Calculated properties

Q: What does HSEsol give for the In5PAs3Sb(010) surface [Imm2] (film 8.7 angstroms in thickness)?
A: The ionization energy is 5.10 eV.

Q: What does TM give for the (010) surface of HgGa2Se2 [C2/m] (3.7 Å film)?
A: The ionization energy is 5.05 eV.

Q: What does r2SCAN meta-GGA give for the (100) surface of Sr4Bi2O [I4mm] (5.0 Å film)?
A: The ionization energy is 2.47 eV.

Q: What does HSE06 hybrid DFT give for the (010) surface of Na2Li2NpO5 [Cm] (9.0 Å film)?
A: The ionization energy is 5.38 eV.

Q: What does r2SCAN meta-GGA give for a neutral vacancy on the iodine sublattice in a sheet of InYI6 (32 atoms per supercell)?
A: The ionization energy is 5.30 eV.

Task: estimate the r2SCAN meta-GGA result for the Zn3Hg2Se3Te2(11-20) surface [R3m] (film 8.5 angstroms in thickness).
Answer: ionization energy 5.56 eV

Q: What does BEEF-vdW give for the PdRb2H4(100) surface [P42/mnm] (film 14.5 angstroms in thickness)?
A: The ionization energy is 4.58 eV.

Q: What does DFT-LDA give for the Al5PSb4(100) surface [I-4] (film 9.5 angstroms in thickness)?
A: The ionization energy is 4.82 eV.

Q: What does DFT-LDA give for the (100) surface of Cd2SeTe [Pmn21] (4.5 Å film)?
A: The ionization energy is 5.76 eV.

Q: What does HISS give for the Ga5As4Sb(100) surface [I-4m2] (film 8.1 angstroms in thickness)?
A: The ionization energy is 5.32 eV.

Q: What does sX-LDA give for the InSb2Se(010) surface [P-1] (film 7.0 angstroms in thickness)?
A: The ionization energy is 5.10 eV.

Q: What does r2SCAN meta-GGA give for the (100) surface of Pb2SnSSe2 [Imm2] (6.3 Å film)?
A: The ionization energy is 4.65 eV.